Compound & Case & Theory & Δz of MoF$_{2}$ at 14.84 fs [Å] & Δz of MoF$_{2}$ at 30.23 fs [Å] & Δz of MoF$_{2}$ at 50.04 fs [Å] & Δz of MoF$_{2}$ at 69.48 fs [Å] & Δz of MoF$_{2}$ at 95.64 fs [Å] & Δz of MoF$_{2}$ at 125.06 fs [Å] \\
\hline
surface obtained by adding 4.8 F atoms per nm² to bare Mo(110) & recoil ejection of MoF2 from the surface, MoF$_{2}$ incl. shared ligands, outward surface-normal recoil of 10.04 eV (one trajectory), 10 Mo-Mo and 4 F-Mo surface bonds, Mo 1.37 Å below the top atom, 0.84 nm² cell, 0 K & r²SCAN molecular dynamics & 0.540 & 1.03 & 1.55 & 2.00 & 2.52 & 3.00 \\